- SrSbAs [Cm]: r²SCAN+rVV10 antimony 5s occupation number per atom 1.8, barycentre of the filled part of the Sb 5s band referenced to the Fermi energy -9.35 eV, antimony 5p occupation number per atom 3.7, barycentre of the filled part of the Sb 5p band referenced to the Fermi energy -2.83 eV, arsenic 4s occupation number per atom 1.8, barycentre of the filled part of the As 4s band referenced to the Fermi energy -10.88 eV
- CdCe2Rb3S6 [C2/m]: r²SCAN+rVV10 rubidium 4p occupation number per atom 6.0, barycentre of the filled part of the Rb 4p band referenced to the Fermi energy -11.18 eV, cerium 5d occupation number per atom 2.0, cerium 4f occupation number per atom 1.1, barycentre of the filled part of the Ce 4f band referenced to the Fermi energy -0.88 eV, cadmium 4d occupation number per atom 10
- Al2Ga9In3 [Immm]: r2SCAN meta-GGA indium 5s occupation number per atom 1.3, barycentre of the filled part of the In 5s band referenced to the Fermi energy -4.18 eV, indium 5p occupation number per atom 1.5, barycentre of the filled part of the In 5p band referenced to the Fermi energy -4.26 eV, gallium 4s occupation number per atom 1.2, barycentre of the filled part of the Ga 4s band referenced to the Fermi energy -5.78 eV
- Pt3Si [P2_1/m]: r2SCAN meta-GGA platinum 5d occupation number per atom 9.0, barycentre of the filled part of the Pt 5d band referenced to the Fermi energy -3.63 eV, silicon 3p occupation number per atom 2.7, barycentre of the filled part of the Si 3p band referenced to the Fermi energy -5.68 eV
- Al2RbCsF8 [R-3]: r2SCAN meta-GGA cesium 5p occupation number per atom 5.9, VBM-referenced center of mass of the occupied Cs 5p partial DOS -3.78 eV, rubidium 4p occupation number per atom 6.0, VBM-referenced center of mass of the occupied Rb 4p partial DOS -5.88 eV, aluminum 3p occupation number per atom 0.5, VBM-referenced center of mass of the occupied Al 3p partial DOS -1.75 eV
- GaZnCo [Pmmm]: r2SCAN meta-GGA gallium 4p occupation number per atom 2.5, barycentre of the filled part of the Ga 4p band referenced to the Fermi energy -3.57 eV
- La2Au7Zn12 [P-3]: r2SCAN meta-GGA lanthanum 5d occupation number per atom 2.6, barycentre of the filled part of the La 5d band referenced to the Fermi energy -2.49 eV, lanthanum 4f occupation number per atom 0.2, barycentre of the filled part of the La 4f band referenced to the Fermi energy -1.96 eV, gold 5d occupation number per atom 9.7, barycentre of the filled part of the Au 5d band referenced to the Fermi energy -5.10 eV
- Pb2PdLi2 [Fddd]: r2SCAN meta-GGA palladium 4d occupation number per atom 9.4, barycentre of the filled part of the Pd 4d band referenced to the Fermi energy -2.99 eV, lead 6s occupation number per atom 1.6, barycentre of the filled part of the Pb 6s band referenced to the Fermi energy -8.57 eV, lead 6p occupation number per atom 2.8, barycentre of the filled part of the Pb 6p band referenced to the Fermi energy -2.22 eV
- InRh2As [P2_1/c]: r2SCAN meta-GGA rhodium 4d occupation number per atom 8.3, barycentre of the filled part of the Rh 4d band referenced to the Fermi energy -2.57 eV, indium 5s occupation number per atom 1.2, barycentre of the filled part of the In 5s band referenced to the Fermi energy -5.66 eV, indium 5p occupation number per atom 1.9, barycentre of the filled part of the In 5p band referenced to the Fermi energy -3.20 eV
- La2Rh3Bi5 [Cmc21]: r²SCAN+rVV10 lanthanum 5d occupation number per atom 2.2, barycentre of the filled part of the La 5d band referenced to the Fermi energy -2.85 eV, lanthanum 4f occupation number per atom 0.2, barycentre of the filled part of the La 4f band referenced to the Fermi energy -1.90 eV, rhodium 4d occupation number per atom 8.5, barycentre of the filled part of the Rh 4d band referenced to the Fermi energy -2.51 eV
- In5RuZr [P4/mmm]: r2SCAN meta-GGA zirconium 4d occupation number per atom 3.2, barycentre of the filled part of the Zr 4d band referenced to the Fermi energy -2.20 eV, ruthenium 4d occupation number per atom 7.7, barycentre of the filled part of the Ru 4d band referenced to the Fermi energy -2.00 eV, indium 5s occupation number per atom 1.0, barycentre of the filled part of the In 5s band referenced to the Fermi energy -6.16 eV
- Nd2Fe2O3Se2 [I4/mmm]: r2SCAN meta-GGA selenium 4p occupation number per atom 4.9, VBM-referenced center of mass of the occupied Se 4p partial DOS -3.17 eV
- UC10O2N2H10Cl4 [P-1]: r²SCAN+rVV10 uranium 5f occupation number per atom 2.7, VBM-referenced center of mass of the occupied U 5f partial DOS -1.51 eV, carbon 2p occupation number per atom 2.7, VBM-referenced center of mass of the occupied C 2p partial DOS -4.88 eV, oxygen 2p occupation number per atom 4.3, VBM-referenced center of mass of the occupied O 2p partial DOS -2.40 eV
- La2Ni5Ir5 [Pmmm]: r2SCAN meta-GGA lanthanum 5d occupation number per atom 2.3, barycentre of the filled part of the La 5d band referenced to the Fermi energy -2.97 eV, lanthanum 4f occupation number per atom 0.2, barycentre of the filled part of the La 4f band referenced to the Fermi energy -1.85 eV, nickel 3d occupation number per atom 8.8, barycentre of the filled part of the Ni 3d band referenced to the Fermi energy -1.82 eV
- NaC10NF14 [P-1]: r²SCAN+rVV10 carbon 2p occupation number per atom 2.0, VBM-referenced center of mass of the occupied C 2p partial DOS -6.92 eV, nitrogen 2p occupation number per atom 4.0, VBM-referenced center of mass of the occupied N 2p partial DOS -2.38 eV, fluorine 2p occupation number per atom 5.1, VBM-referenced center of mass of the occupied F 2p partial DOS -6.59 eV
- Sn2PtRhBa [P4/nmm]: r2SCAN meta-GGA barium 5p occupation number per atom 6.0, barycentre of the filled part of the Ba 5p band referenced to the Fermi energy -13.38 eV, rhodium 4d occupation number per atom 8.6, barycentre of the filled part of the Rh 4d band referenced to the Fermi energy -2.33 eV, platinum 5d occupation number per atom 9.1, barycentre of the filled part of the Pt 5d band referenced to the Fermi energy -3.32 eV